Simulation summary

ZnGeO$_{2}$ in C2/m, #12, under an applied pressure of 6 GPa by HSE06@PBE → theoretical smallest direct gap 2.776 eV
VTi$_{3}$Si$_{4}$ in Pmmm, #47 by r2SCAN+rVV10 → density of electronic states g(E) within roughly 0.2 eV on either side of the Fermi level 0.580 states/eV per atom
Cs2NaSbCl6 double perovskite in Fm-3m by optB88-vdW → hole effective mass m$_{h}$* harmonically averaged over directions 2.124 m_e
Sc2AlN3 in P-3m1 by r²SCAN → hole effective mass m$_{h}$* harmonically averaged over directions 0.441 m_e
Al$_{3}$InSb$_{4}$ in Pmm2, #25 by r²SCAN → density of electronic states g(E) within roughly 0.2 eV on either side of the Fermi level 0.576 states/eV per atom
Al$_{2}$YLaO$_{6}$ in P$\bar{3}$m1, #164 by GGA-PBE → CBM effective mass 0.40 m_e
Ta3NbRu4 in I4/mmm, at 8 GPa by GGA-PBE → density of electronic states g(E) within roughly 0.2 eV on either side of the Fermi level 0.855 states/eV per atom
RuPBr in P$\bar{6}$m2, #187, under an applied pressure of 1.5 GPa by r²SCAN → total magnetic moment per atom 0.63 Bohr magnetons per atom